Computed values

At the HSE06 on r2SCAN geometries level, the recoil ejection of Cl from the surface of Si0.5Ge0.5(100)-(2×1), with one H on each dimer atom, then modified (H replaced by Cl: 1.6 per nm²) (kick along the outward normal to the Cl atom, which has 1 Cl-Si bond to the surface and is outermost, 1.22 nm² cell at 0 K) (remark: not checked against measurements) shows a frozen-atom removal energy (to take neutral Cl far away with every atom frozen) of 4.18 eV.
According to HSE06 on r2SCAN geometries, the recoil ejection of H from the surface of Si(100)-(2×1), with one H on each dimer atom, then modified (added HF: 0.8 per nm²) (kick along the outward normal to the H atom, which has 1 H-Si bond to the surface and lies 0.01 Å below the highest atom, 1.18 nm² cell at 0 K) (remark: the same calculation in r2SCAN missed its lab check on differences between elements' cohesive energies) has a frozen-atom removal energy (to take neutral H far away with every atom frozen) of 3.49 eV.